Simulation summary

r2SCAN meta-GGA predicts that a Ga atom (bonded to 4 O; 3.50 Å from the defect) (the lower in coupling of 2 such) at an O vacancy holding two H (charge +2; as one H on metal and a hydroxyl; the missing O was bonded to 2 In and 1 Ga; nearest metals Ga at 1.9 Å, In at 2.7 Å, Ga at 3.0 Å, Ga at 3.2 Å and In at 3.4 Å) in a-In-Ga-O (cation ratio In:Ga = 1:2) (remark: such values missed their lab check; a learned potential made the glass) has a quadrupole coupling C_Q of ⁷¹Ga of 17.3 MHz and a field-gradient asymmetry η of 0.45.

rev-vdW-DF2 gives H₂O₂ on W(110) bearing a (2×1) half layer of O at threefold sites (coverage 0.88 per nm², reacted: split into 2 × OH (on W), 1 O-O bond opened) (remark: not checked against measurements; other products may be lower) a reactive adsorption energy from the gas (negative if exothermic) of -5.66 eV.

HSE06 + one-dimensional multiphonon theory gives the C_O–V_O pair in monoclinic hafnium oxide (4-fold Hf-coordinated O site (mean distance 2.20 Å) and 3-fold Hf-coordinated O site (mean distance 2.08 Å), total magnetic moment 0 μB for q = +2 and 1 μB for q = +1, metastable configuration for q = +2) (remark: one charge is never the lowest (negative U); a lower electronic state was found; the carrier changes its orbital on the way; one vibration describes it poorly; the host also self-traps holes; such values missed their lab check badly, and real capture can be far faster) a direct multiphonon capture cross-section at 300 K (hole capture at charge +1) of 6.3e-20 cm², a direct multiphonon capture cross-section at 150 K (hole capture at charge +1) of 5e-21 cm², a direct multiphonon capture cross-section at 450 K (hole capture at charge +1) of 2.4e-19 cm², a direct multiphonon capture coefficient at 300 K (hole capture at charge +1) of 4.2e-13 cm³/s and an activation energy of the capture cross-section near 300 K (hole capture at charge +1) of 0.09 eV.

PBEsol on r2SCAN geometries predicts that the point defect Fe_Al in ScAl (space group Pm3̄m, no. 221) (remark: not checked against measurements) has a solution energy (against bulk Fe and bulk Al) of 0.54 eV.